At the ωB97M-V/SMD//B3LYP-D4 level, the aqueous cleavage of the W-O bond of WO2(OH)-OWO2OH (a cluster model of WO3) by OH⁻ (2 further explicit waters, etchant at 1 mol/L, hydrolysis) (remark: this method missed its lab check; rough, as its top isn't a saddle; the metal has fewer neighbors than in many solids, so may react far more easily than its film; the metal may hold too few waters; ωB97M-V's barriers on metals are below measured ones; forms with a further bridge, which can be much lower, were left out) shows a ΔG‡(25 °C, largest rise from reactants or any earlier minimum) of 25.2 kJ/mol and a base-10 logarithm of the per-bond Eyring rate in s⁻¹ at 25 °C and an etchant concentration of 1 mol L⁻¹ of 8.4.

According to RPBE//r²SCAN+rVV10, the reaction SnH2* → Sn* + H2(g) (elimination from an adsorbed fragment; the group's H leaves with one of its own H atoms) bridging the two atoms of one dimer (Ge and Ge) on otherwise bare Ge(001)-(2×1) (2.56 nm² supercell) (remark: not checked against measurements; the surface rearranged as it relaxed) has an activation barrier relative to the start of the reaction pathway of 0.75 eV and a reverse activation energy from the adsorbed products of 0.89 eV.

According to PBEsol on HSE06 geometries, the Cu–Al complex (Cu_i–Al_Hf) in monoclinic hafnia (space group #14) (charge -1, spin 1/2, about C1 symmetry, nucleus: O with 4 Hf at 2.08 to 2.29 Å, 2.47 Å from the atom with the most spin) (remark: this charge is never the stable one) has an a_iso(¹⁷O) of -33.3 MHz, a ¹⁷O dipolar hyperfine coupling T (A∥ = a_iso + 2T) of -8.67 MHz, a CQ(¹⁷O) of -0.77 MHz and a Voronoi atomic spin population ρ of 0.069 electrons.

At the TASK level, S on Si's site with added H near the interface of SiO2 on Si(001) (4.0 Å into the Si from interface 1) (remark: one site in one model; one charge is only metastable; the same calculation in HSE06 missed its lab check) shows a defect level (0/-1) above EV of silicon of 1.18 eV.

At the PBEsol level, the band of the Ge-H stretch of GeH bonded to Ge and two Si (one mode per cell) at the reacting site after the step SiH3CH3(g) → SiH2CH3* + H* (at two bonded surface atoms (bare Ge and bare Ge)) on otherwise H-terminated Si(110) (1.3 nm² surface cell) (remark: the product may have lower forms) shows a mean bond distance of the stretching bonds of 1.551 Å.

According to PBEsol ΔSCF on HSE06+D3(BJ) geometries, an O atom (bonded to 3 Si at 1.76 to 1.80 Å; 4.4 Å from the defect's centre; 5.5 Å into the amorphous SiO2 from the interface) at an O vacancy (charge +2; 1.8 Å into the amorphous SiO2 from the interface) in a stack of amorphous SiO2 on monolayer MoS2 (remark: atoms' shifts narrowly missed their lab check; one small model of the interface; includes a wider rearrangement of the stack) has an O 1s core-level shift with respect to the mean binding energy in the interior of a-SiO2 without the defect of 3.28 eV, an initial-state O 1s CLS vs. the mean line of the defect-free a-SiO2 interior of 3.76 eV and a final-state term in ΔEB(O 1s), taking the interior mean of the defect-free amorphous SiO2 as zero of -0.48 eV.

According to r²SCAN with HSE06 band edges, Ga-site Pd in zinc-blende gallium phosphide (space group #216) (remark: a charge may not be stable; a further charge may be stable) has a lowest stable charge state q of -3 e.

At the HSE06 ΔSCF level, an O atom (bonded to 3 Al at 1.82 to 1.87 Å; 2.0 Å from the defect's centre; 1.3 Å into the amorphous Al2O3 from the interface) at an O vacancy (charge +2; 0.6 Å into the amorphous In3GaZn2O8 from the interface) in a stack of amorphous In3GaZn2O8 capped with amorphous Al2O3 (remark: atoms' shifts narrowly missed their lab check; one small model of the interface; includes a wider rearrangement of the stack; atoms move off their sites) shows an O 1s BE shift vs. the same atom without the defect of 2.52 eV.

At the optB88-vdW//rev-vdW-DF2 level, the reaction Ir(MeCp)(chd)(g) + 6 HCOOH(g) → Ir(s) + C6H6(g) + 12 CO(g) + 21/2 H2(g) (chd: 1,3-cyclohexadiene) (remark: this method missed its lab check, putting depositions too far uphill) shows an electronic reaction energy ΔEr of 12.84 eV, a ΔG_rxn (200 °C, each gas at 1 bar) of -0.81 eV, a ΔG_rxn (300 °C, each gas at 1 bar) of -3.09 eV and a ΔG_rxn (400 °C, each gas at 1 bar) of -5.38 eV.

According to HSE06, P at an interstitial site in α-niobium dioxide (remark: this charge state isn't settled) has a nearest-neighbour P–O distance, charge state +7 of 1.65 Å.

According to PBEsol ΔSCF on r²SCAN geometries, Be on Ga's site next to interstitial Li in wurtzite GaN (space group P63mc) (charge 0, atom: N with 1 Be at 1.70 Å and 3 Ga at 1.94 to 1.95 Å, 1.7 Å from the defect) (remark: such values missed their lab check) has a N 1s XPS chemical shift relative to the defect-free host of -0.33 eV.

According to PBEsol on r²SCAN geometries, Ru-site Mn in RuTi intermetallic (space group #221) (remark: not checked against measurements) has a dissolution energy of Mn with elemental bulk Mn and Ru as reference states of 0.64 eV.

According to PBEsol, a random distribution of Pt on the Cu sublattice of copper dialuminide (space group #140) (36% of Cu sites, equivalent to 11.9 per 100 total lattice sites) has an atomic RMSD from ideal lattice sites of 0.07 Å and a peak principal strain w.r.t. the perfect crystal of equal volume, any cell, error up to 2 percentage points of 1.2 %.

According to LAK on r²SCAN geometries, an O atom (bonded to 2 Ga and 1 Zn; 3.99 Å from the defect) at interstitial H (charge -1; as a hydroxyl; nearest metals Ga at 2.5 Å, Ga at 2.5 Å, Ga at 2.6 Å, Ga at 3.0 Å and Ga at 3.1 Å) in a-Ga-Zn-O (cation ratio Ga:Zn = 2:1) (remark: such values missed their lab check; a learned potential made the glass; metals trap two of the electrons; includes a lasting rearrangement of the glass) has a C_Q (e²qQ/h) of ¹⁷O of 4.54 MHz.

At the HSE06 + transition-state theory with a kT/h prefactor level, an N vacancy near the interface of SiO2 on GaN(1-100) (6.2 Å into the GaN from interface 1, total charge +1, reaction: the N vacancy + H2 → 2 H on its cations) (remark: one path at one site in one model; not checked against measurements) shows a log10 of the ZPE-corrected reverse rate constant in s⁻¹ at 125 °C of -11.9 and a log10 of the ZPE-corrected reverse rate constant in s⁻¹ at 400 °C of -1.5.

At the HISS + one-dimensional multiphonon theory with HSE06 coupling level, O-site N in cubic yttria (space group #206) (total magnetic moment 1 μB for q = +4 and 2 μB for q = +3, metastable configuration at q = +3) (remark: it has rearranged away from the named sites; one charge is never the lowest (negative U); a lower electronic state was found; from an extrapolated curve; other routes probably dominate; such values missed their lab check badly, and real capture can be far faster) shows a direct multiphonon-emission cross section for conduction-band electron capture at 300 K, q = +4 of 2.9e-20 cm².

At the LAK ΔSCF on r²SCAN geometries level, a Ga atom (with a share of the trapped electrons; neighbours O at 1.91, 2.09, 2.18 and 2.27 Å; nearest metal Zn at 2.58 Å; 1.52 Å from the defect) at an O vacancy with one H 2.4 Å away (charge -1; as H on metal; the missing O was bonded to 2 Ga and 1 Zn; the metals nearest to the vacant site are Ga at 1.5 Å, Zn at 1.7 Å, Ga at 2.1 Å, Ga at 2.6 Å and Ga at 2.9 Å) in a-Ga-Zn-O (cation ratio Ga:Zn = 5:1) (remark: not checked against measurements; a learned potential made the glass; metals trap two of the electrons; without the cell's charged background, about 0.2 eV higher per unit of positive charge) shows an EB(Ga 2p) − ⟨EB(Ga 2p, defect-free film)⟩ of -0.42 eV.

According to PBEsol ΔSCF on r²SCAN+rVV10 geometries, a Ta atom (bonded to 4 N, and to Mo of the surface) of intact adsorbed Ta(NtBu)(NEt2)3 on bare Mo(110) (coverage 0.65 per nm²) (remark: not checked against measurements; less sure for a transition metal in a compound) has a core-level Ta 4f7/2 binding-energy shift (relative to Ta bonded to 4 N in gaseous Ta(NtBu)(NEt2)3, after adding the adsorbate-free surface's work function) of -0.54 eV.

According to rev-vdW-DF2, NH adsorbed on Rh(100) has a d(N_ads–Rh_surf), shortest of 2.12 Å and an intra-adsorbate N–H bond length of 1.03 Å.

At the harmonic transition-state theory on rev-vdW-DF2 level, the reaction H2* → 2 H* on Si-terminated IrSi(011) (axes b < a < c) precovered with 15.3 Si per nm² (supercell area of 1.57 nm²) (remark: this method missed its lab check on clean surfaces' barriers; the layer is metastable) shows a log10 of the probability of reaction per surface impingement from the gas at 300 °C of -6.4.

According to HSE06 ΔSCF, a Si atom (bonded to 3 Si at 2.33 to 2.38 Å; 2.3 Å from the defect's centre; 2.6 Å into the Si from the interface) at interstitial H (charge -1; 1.0 Å into the Si from the interface) in a stack of Si3N4 film on the Si(001) substrate (remark: atoms' shifts narrowly missed their lab check; one small model of the interface; the frozen core made Si's shifts 12% too large in test molecules) has a Si 2p BE shift vs. the same atom without the defect of -0.90 eV.

According to ωB97M-V//r²SCAN+rVV10, the etch reaction YF3(s) + 2 CH3OH(g) → YF(OCH3)2(g) + 2 HF(g) of YF3 (bulk) (space group Pnma) (remark: only r2SCAN+rVV10 has a lab check's verdict) has a ΔE_rxn per atom removed (overall reaction) of 5.94 eV.

According to rev-vdW-DF2, the splitting of surface-bound HfNBr into surface-bound HfBr and one nitrogen adatom on the hafnium/nitrogen-terminated (100) face of HfN (remark: this method puts whole depositions too far uphill) has a reaction energy E_rxn, non-interacting separate adsorbates of 2.90 eV.

At the PBEsol ΔSCF on r²SCAN+rVV10 geometries level, a Cl atom (bonded to Mo, and to Si and Co of the surface) of intact adsorbed MoOCl4 on adsorbate-free CoSi2(111) cut to expose an intact Si-Co-Si sandwich layer (surface coverage 0.91 nm⁻²) (remark: not checked against measurements; partly dissociated, with a bond stretched by over 18%; at best metastable, as a reacted form is lower) shows a BE(Cl 2p3/2) + Φ(adsorbate-free surface) − BE(Cl 2p3/2, Cl bonded to Mo in MoOCl4 gas) of -1.94 eV.